DFT results

Task: estimate the r2SCAN-D4//ωB97X-D3(BJ) result for the gas-phase dissociative electron attachment e⁻ + GeHEt2 → GeEt2 + H⁻ (remark: not checked against measurements).
Answer: thermodynamic energy threshold E_thr at 0 K 1.78 eV

Task: estimate the r2SCAN-D4//ωB97X-D3(BJ) result for the gas-phase dissociative ionization e⁻ + MoCp2F → MoCpF + Cp⁺ + 2 e⁻ (remark: not checked against measurements).
Answer: thermodynamic energy threshold E_thr at 0 K 11.47 eV